Crystal	Space group	Theory	Result
Cs2HgCl4	I4/mmm	DD-r²SCANH with spin-orbit coupling	excess of the least direct gap over the band gap by DD-r2SCANH 1.39 eV
cobalt arsenic sulfide	Pmn21, no. 31	r2SCAN meta-GGA	shear modulus 110.2 GPa; Young's modulus 263 GPa
Sr2CuTaO6	I4/m, no. 87	r2SCAN meta-GGA	formation energy -2.60 eV per atom
CuFeF6	P21/c	r2SCAN meta-GGA	volume 11.9 Å³ per atom
CeHg3Cd2Zn	Fmm2, no. 42	DFT (PBE)	net magnetic moment 0.00 μB per atom
Na3Ca2Ac3S8	R-3m	r2SCAN meta-GGA	computed least direct gap 2.98 eV
LaPtIn	P-62m, no. 189	r2SCAN meta-GGA	volume 24.0 Å³ per atom
ordered K0.875Na0.125Si	Pa-3, no. 205	r2SCAN meta-GGA	density 1.71 g/cm³; energy above competing phases 1 meV/atom; cohesive energy 2.91 eV/atom